Calculations on a Ga atom (bonded to 4 O; 3.49 Å from the defect) at interstitial H (charge -1; as H on metal; nearest metals Ga at 1.6 Å, Ga at 2.9 Å, In at 3.0 Å, Zn at 3.5 Å and Ga at 3.5 Å) in non-crystalline In–Ga–Zn oxide with [In]:[Ga]:[Zn] = 3:2:1 with DFT (r2SCAN) (remark: not checked against measurements; a learned potential made the glass; usually not the lowest form at this charge; without the cell's charged background, about 0.2 eV higher per unit of positive charge; with the core hole its sign may differ) yield an initial-state Ga 1s core-level binding energy shift relative to the Ga average in the defect-free film of -0.10 eV and an initial-state Ga 1s core-level binding energy shift relative to the same atom in the defect-free structure of -0.10 eV.

Calculations on a Ga atom (bonded to 4 O; 3.47 Å from the defect) at interstitial H (charge +1; as a hydroxyl; nearest metals Ga at 2.5 Å, Ga at 2.5 Å, Ga at 3.3 Å, Zn at 3.4 Å and Ga at 3.5 Å) in non-crystalline In–Ga–Zn oxide with [In]:[Ga]:[Zn] = 1:3:2 with DFT (r2SCAN) (remark: not checked against measurements; a learned potential made the glass; without the cell's charged background, about 0.2 eV higher per unit of positive charge; with the core hole its sign may differ) yield an initial-state Ga 1s core-level binding energy shift relative to the Ga average in the defect-free film of 0.42 eV and an initial-state Ga 1s core-level binding energy shift relative to the same atom in the defect-free structure of 0.00 eV.

With DFT (r2SCAN), we obtain for a Ga atom (bonded to 5 O; 3.15 Å from the defect) at an O vacancy (charge +2; the missing O was bonded to 3 Ga; nearest metals Ga at 1.8 Å, Ga at 2.0 Å, Ga at 2.4 Å, Ga at 3.2 Å and Ga at 3.2 Å) in a-GaZnO (Ga:Zn = 5:1) (remark: not checked against measurements; a learned potential made the glass; without the cell's charged background, about 0.2 eV higher per unit of positive charge; with the core hole its sign may differ) an initial-state Ga 1s core-level binding energy shift relative to the Ga average in the defect-free film of 0.32 eV and an initial-state Ga 1s core-level binding energy shift relative to the same atom in the defect-free structure of 0.24 eV.

Calculations on a Ga atom (with a share of the trapped electrons; neighbours O at 1.83, 1.97 and 2.00 Å; nearest metal Ga at 2.46 Å; 2.41 Å from the defect) at interstitial H (charge -1; as a hydroxyl; nearest metals Zn at 2.4 Å, Ga at 2.4 Å, Ga at 2.4 Å, Zn at 2.5 Å and Ga at 2.6 Å) in amorphous Ga-Zn oxide (Ga:Zn = 2:1) with DFT (r2SCAN) (remark: not checked against measurements; a learned potential made the glass; metals trap two of the electrons; includes a lasting rearrangement of the glass; without the cell's charged background, about 0.2 eV higher per unit of positive charge; with the core hole its sign may differ) yield an initial-state Ga 1s core-level binding energy shift relative to the Ga average in the defect-free film of 0.03 eV and an initial-state Ga 1s core-level binding energy shift relative to the same atom in the defect-free structure of 0.54 eV.

Calculations on a Ga atom (neighbours O at 1.81, 1.81 and 1.84 Å; H at 1.57 Å; nearest metal Ga at 3.01 Å; 1.57 Å from the defect) at interstitial H (charge -1; as H on metal; nearest metals Ga at 1.6 Å, Ga at 1.8 Å, Zn at 2.8 Å, Ga at 3.1 Å and In at 3.2 Å) in amorphous In-Ga-Zn oxide (In:Ga:Zn = 1:4:1) with DFT (r2SCAN) (remark: not checked against measurements; a learned potential made the glass; usually not the lowest form at this charge; without the cell's charged background, about 0.2 eV higher per unit of positive charge; with the core hole its sign may differ) yield an initial-state Ga 1s core-level binding energy shift relative to the Ga average in the defect-free film of -0.14 eV and an initial-state Ga 1s core-level binding energy shift relative to the same atom in the defect-free structure of -0.13 eV.

With DFT (r2SCAN), we obtain for a Ga atom (with a share of the trapped electrons; neighbours O at 1.85, 1.95 and 1.95 Å; nearest metal Ga at 2.46 Å; 6.24 Å from the defect) at interstitial H (charge -1; as a hydroxyl; nearest metals In at 2.7 Å, In at 2.9 Å, Ga at 3.1 Å, Ga at 3.2 Å and In at 3.2 Å) in non-crystalline In–Ga–Zn oxide with [In]:[Ga]:[Zn] = 1:2:1 (remark: not checked against measurements; a learned potential made the glass; metals trap two of the electrons, and in HSE06 such forms are almost never as stable as charge +1; includes a lasting rearrangement of the glass; without the cell's charged background, about 0.2 eV higher per unit of positive charge; with the core hole its sign may differ) an initial-state Ga 1s core-level binding energy shift relative to the Ga average in the defect-free film of -0.06 eV and an initial-state Ga 1s core-level binding energy shift relative to the same atom in the defect-free structure of -0.11 eV.

Calculations on a Ga atom (bonded to 4 O; 3.51 Å from the defect) at interstitial H (charge -1; as a hydroxyl; nearest metals Zn at 2.4 Å, Zn at 2.4 Å, Zn at 2.4 Å, Zn at 2.7 Å and Ga at 2.9 Å) in a-GaZnO (Ga:Zn = 1:2) with DFT (r2SCAN) (remark: not checked against measurements; a learned potential made the glass; it may ionize in a larger cell; metals trap two of the electrons, and in HSE06 such forms are almost never as stable as charge +1; includes a lasting rearrangement of the glass; without the cell's charged background, about 0.2 eV higher per unit of positive charge; with the core hole its sign may differ) yield an initial-state Ga 1s core-level binding energy shift relative to the Ga average in the defect-free film of -0.17 eV and an initial-state Ga 1s core-level binding energy shift relative to the same atom in the defect-free structure of 0.03 eV.

Calculations on a Ga atom (bonded to 5 O; 2.65 Å from the defect) at interstitial H (charge -1; as a hydroxyl; nearest metals Ga at 2.2 Å, Ga at 2.3 Å, Ga at 2.3 Å, Ga at 2.6 Å and Ga at 2.7 Å) in a-InGaO (In:Ga = 1:5) with DFT (r2SCAN) (remark: not checked against measurements; a learned potential made the glass; metals trap two of the electrons, and in HSE06 such forms are almost never as stable as charge +1; includes a lasting rearrangement of the glass; without the cell's charged background, about 0.2 eV higher per unit of positive charge; with the core hole its sign may differ) yield an initial-state Ga 1s core-level binding energy shift relative to the Ga average in the defect-free film of -0.04 eV and an initial-state Ga 1s core-level binding energy shift relative to the same atom in the defect-free structure of -0.07 eV.

Calculations on a Ga atom (bonded to 5 O; to 4 O without the defect; 3.59 Å from the defect) at an O vacancy with one H 3.7 Å away (charge -1; as H on metal; the missing O was bonded to 2 In and 1 Ga; the metals nearest to the vacant site are In at 2.0 Å, In at 2.0 Å, In at 3.4 Å, In at 3.4 Å and In at 3.5 Å) in a-InGaO (In:Ga = 3:1) with DFT (r2SCAN) (remark: not checked against measurements; a learned potential made the glass; metals trap two of the electrons, and in HSE06 such forms are almost never as stable as charge +1; without the cell's charged background, about 0.2 eV higher per unit of positive charge; with the core hole its sign may differ) yield an initial-state Ga 1s core-level binding energy shift relative to the Ga average in the defect-free film of -0.30 eV and an initial-state Ga 1s core-level binding energy shift relative to the same atom in the defect-free structure of -0.33 eV.

With DFT (r2SCAN), we obtain for a Ga atom (bonded to 4 O; 3.03 Å from the defect) at an O vacancy (charge +2; the missing O was bonded to 3 Ga; nearest metals Ga at 1.9 Å, Ga at 2.4 Å, Ga at 2.7 Å, Ga at 3.0 Å and Ga at 3.2 Å) in amorphous-phase Ga2O3 (remark: not checked against measurements; a learned potential made the glass; without the cell's charged background, about 0.2 eV higher per unit of positive charge; with the core hole its sign may differ) an initial-state Ga 1s core-level binding energy shift relative to the Ga average in the defect-free film of 0.23 eV and an initial-state Ga 1s core-level binding energy shift relative to the same atom in the defect-free structure of 0.21 eV.

With DFT (r2SCAN), we obtain for a Ga atom (bonded to 6 O; 3.55 Å from the defect) at an O vacancy (charge +2; the missing O was bonded to 2 In and 1 Ga; nearest metals In at 2.2 Å, In at 2.2 Å, Ga at 2.9 Å, In at 3.1 Å and Ga at 3.2 Å) in a-InGaO (In:Ga = 2:1) (remark: not checked against measurements; a learned potential made the glass; without the cell's charged background, about 0.2 eV higher per unit of positive charge; with the core hole its sign may differ) an initial-state Ga 1s core-level binding energy shift relative to the Ga average in the defect-free film of -0.09 eV and an initial-state Ga 1s core-level binding energy shift relative to the same atom in the defect-free structure of 0.22 eV.

Calculations on a Ga atom (neighbours O at 1.85, 1.90, 2.04, 2.30 and 2.32 Å; H at 1.62 Å; nearest metal In at 2.96 Å; 1.62 Å from the defect) at interstitial H (charge -1; as H on metal; nearest metals Ga at 1.6 Å, In at 2.1 Å, Ga at 2.8 Å, Ga at 2.8 Å and Ga at 2.8 Å) in amorphous In-Ga oxide (In:Ga = 1:2) with DFT (r2SCAN) (remark: not checked against measurements; a learned potential made the glass; usually not the lowest form at this charge; without the cell's charged background, about 0.2 eV higher per unit of positive charge; with the core hole its sign may differ) yield an initial-state Ga 1s core-level binding energy shift relative to the Ga average in the defect-free film of 0.03 eV and an initial-state Ga 1s core-level binding energy shift relative to the same atom in the defect-free structure of -0.28 eV.

Calculations on a Ga atom (bonded to 4 O; to 5 O without the defect; 2.01 Å from the defect) at an O vacancy (charge +2; the missing O was bonded to 2 Ga and 1 Zn; nearest metals Ga at 2.0 Å, Ga at 2.4 Å, Zn at 2.7 Å, Ga at 3.5 Å and Ga at 3.7 Å) in a-GaZnO (Ga:Zn = 1:1) with DFT (r2SCAN) (remark: not checked against measurements; a learned potential made the glass; without the cell's charged background, about 0.2 eV higher per unit of positive charge; with the core hole its sign may differ) yield an initial-state Ga 1s core-level binding energy shift relative to the Ga average in the defect-free film of 0.74 eV and an initial-state Ga 1s core-level binding energy shift relative to the same atom in the defect-free structure of 0.53 eV.

With DFT (r2SCAN), we obtain for a Ga atom (bonded to 4 O; 3.79 Å from the defect) at an O vacancy with one H 4.0 Å away (charge -1; as H on metal; the missing O was bonded to 4 In; the metals nearest to the vacant site are In at 1.7 Å, In at 1.9 Å, In at 2.0 Å, Zn at 3.7 Å and Ga at 3.8 Å) in non-crystalline In–Ga–Zn oxide with [In]:[Ga]:[Zn] = 4:1:1 (remark: not checked against measurements; a learned potential made the glass; metals trap two of the electrons, and in HSE06 such forms are almost never as stable as charge +1; without the cell's charged background, about 0.2 eV higher per unit of positive charge; with the core hole its sign may differ) an initial-state Ga 1s core-level binding energy shift relative to the Ga average in the defect-free film of -0.13 eV and an initial-state Ga 1s core-level binding energy shift relative to the same atom in the defect-free structure of -0.01 eV.

Calculations on a Ga atom (bonded to 4 O; 3.43 Å from the defect) at an O vacancy (charge 0; the missing O was bonded to 3 Ga; nearest metals Ga at 1.5 Å, Ga at 1.6 Å, Ga at 2.4 Å, In at 3.4 Å and Ga at 3.4 Å) in a-InGaO (In:Ga = 1:1) with DFT (r2SCAN) (remark: not checked against measurements; a learned potential made the glass; with the core hole its sign may differ) yield an initial-state Ga 1s core-level binding energy shift relative to the Ga average in the defect-free film of 0.36 eV and an initial-state Ga 1s core-level binding energy shift relative to the same atom in the defect-free structure of -0.11 eV.

With DFT (r2SCAN), we obtain for a Ga atom (bonded to 4 O; 3.85 Å from the defect) at an O vacancy (charge 0; the missing O was bonded to 2 In, 1 Ga and 1 Zn; nearest metals In at 1.9 Å, Ga at 2.2 Å, Zn at 2.4 Å, In at 2.8 Å and Ga at 3.5 Å) in amorphous In-Ga-Zn oxide (In:Ga:Zn = 2:3:1) (remark: not checked against measurements; a learned potential made the glass; with the core hole its sign may differ) an initial-state Ga 1s core-level binding energy shift relative to the Ga average in the defect-free film of -0.06 eV and an initial-state Ga 1s core-level binding energy shift relative to the same atom in the defect-free structure of 0.14 eV.

Calculations on a Ga atom (bonded to 4 O; 3.24 Å from the defect) at an O vacancy holding one H (charge +1; as H on metal; the missing O was bonded to 1 Ga and 2 Zn; nearest metals Ga at 1.9 Å, Zn at 1.9 Å, Zn at 2.5 Å, Ga at 3.3 Å and Zn at 3.4 Å) in non-crystalline In–Ga–Zn oxide with [In]:[Ga]:[Zn] = 1:1:2 with DFT (r2SCAN) (remark: not checked against measurements; a learned potential made the glass; without the cell's charged background, about 0.2 eV higher per unit of positive charge; with the core hole its sign may differ) yield an initial-state Ga 1s core-level binding energy shift relative to the Ga average in the defect-free film of 0.14 eV and an initial-state Ga 1s core-level binding energy shift relative to the same atom in the defect-free structure of 0.14 eV.

Calculations on a Ga atom (bonded to 4 O; 2.92 Å from the defect) at interstitial H (charge -1; as a hydroxyl; nearest metals Zn at 2.5 Å, Zn at 2.6 Å, In at 2.8 Å, Ga at 2.9 Å and Zn at 3.1 Å) in InGaZnO4 in a low-density amorphous state at 5.24 g/cm³ with DFT (r2SCAN) (remark: not checked against measurements; a learned potential made the glass; the structure isn't a minimum in HSE06; metals trap two of the electrons, and in HSE06 such forms are almost never as stable as charge +1; without the cell's charged background, about 0.2 eV higher per unit of positive charge; with the core hole its sign may differ) yield an initial-state Ga 1s core-level binding energy shift relative to the Ga average in the defect-free film of 0.27 eV and an initial-state Ga 1s core-level binding energy shift relative to the same atom in the defect-free structure of 0.08 eV.

With DFT (r2SCAN), we obtain for a Ga atom (with a share of the trapped electrons; neighbours O at 1.86, 1.88 and 2.03 Å; nearest metal Ga at 2.48 Å; 1.64 Å from the defect) at an O vacancy holding one H (charge -1; as H on metal; the missing O was bonded to 1 In, 2 Ga and 1 Zn; nearest metals Ga at 1.6 Å, Ga at 1.6 Å, Zn at 2.1 Å, In at 2.1 Å and In at 3.7 Å) in amorphous In-Ga-Zn oxide (In:Ga:Zn = 2:1:1) (remark: not checked against measurements; a learned potential made the glass; it may ionize in a larger cell; metals trap two of the electrons, and in HSE06 such forms are almost never as stable as charge +1; without the cell's charged background, about 0.2 eV higher per unit of positive charge; with the core hole its sign may differ) an initial-state Ga 1s core-level binding energy shift relative to the Ga average in the defect-free film of 0.20 eV and an initial-state Ga 1s core-level binding energy shift relative to the same atom in the defect-free structure of -0.23 eV.